First-principles data

Calculations on oxygen-site fluorine (F_O) in BaCa2MgSi2O8 in P-3, trigonal (crystallographic site 2d, x/a = 1/3, y/b = 2/3, z/c = 0.01) with HSE06 yield a (+/-) CTL above the VBM of 5.45 eV and a (+/-) CTL below the CBM of 1.48 eV.

With r2SCAN+rVV10 with HSE06 band edges, we obtain for a zinc antisite on the terbium site (Zn_Tb) in CsTbZnSe3 in Cmcm, orthorhombic (remark: 4f levels left out) a (0/-) CTL above the VBM of 0.88 eV and a (0/-) CTL below the CBM of 2.10 eV.

Calculations on oxygen-site fluorine (F_O) in columbite-type zinc metavanadate (on the 8d position, fractional coordinates 0.25, 0.36, 0.4) with HSE06 (remark: further charges may be stable) yield a (+/0) CTL above the VBM of 2.31 eV and a (+/0) CTL below the CBM of 1.20 eV.

With PBE0, we obtain for the sulfur-lithium pair (S_O–Li_i) in monoclinic hafnium oxide (remark: a level of S_O–Li_i may be missing) a (3+/+) CTL above the VBM of 2.24 eV.

With r2SCAN with HSE06 band edges, we obtain for interstitial Si in La2SiO5 in P21/c (remark: further charges may be stable) a (4+/2+) CTL above the VBM of 3.53 eV, a (4+/2+) CTL below the CBM of 2.70 eV, a (2+/0) CTL above the VBM of 4.04 eV, a (2+/0) CTL below the CBM of 2.20 eV, a (0/2-) CTL above the VBM of 4.29 eV and a (0/2-) CTL below the CBM of 1.95 eV.

Calculations on nitrogen-site carbon (C_N) in Ca4MgSi2N6 in Fddd, orthorhombic (Wyckoff position 16f (0.12, 0.49, 0.12)) with DD-RSH-CAM yield a (+/0) CTL above the VBM of 0.29 eV, a (+/0) CTL below the CBM of 3.95 eV, a (0/-) CTL above the VBM of 1.73 eV and a (0/-) CTL below the CBM of 2.51 eV.

With r2SCAN with HSE06 band edges, we obtain for Sc on Zn's site in rutile ZnF2 in P42/mnm (remark: further charges may be stable) a (+/0) CTL above the VBM of 5.29 eV and a (+/0) CTL below the CBM of 0.87 eV.

With r2SCAN with HSE06 band edges, we obtain for germanium-site aluminum (Al_Ge) in SrGeO3 (strontium germanate) in P-1, triclinic (2i position, fractional coordinates 0.24, 0.2, 0.86) a (+/0) CTL above the VBM of 0.65 eV, a (+/0) CTL below the CBM of 4.60 eV, a (0/-) CTL above the VBM of 1.53 eV and a (0/-) CTL below the CBM of 3.72 eV.